* pristine am-InGaZnO4 surface, surface In atom (bonded to 4 O, and to Cl of the adsorbate; 1.1 Å below the adsorbate-free surface's top heavy atom) beside intact adsorbed Si2Cl6, coverage = 0.86/nm2: PBEsol ΔSCF on r2SCAN+rVV10 geometries (remark: its lab check passed, but had no case like this; one small patch, and a learned potential made the glass; its calibration, in a metal, may not carry over; at best metastable, as a reacted form is lower) In 3d5/2 XPS peak position on a binding-energy scale zeroed at the adsorbate-free surface's vacuum level and calibrated with one measured line 450.67 eV